H2O [C2221]
functional: LAK
calculated smallest direct gap: 5.545 eV
measured: H2O (ice, P63/mmc): optical gap = 7.4 eV (ultraviolet absorption edge)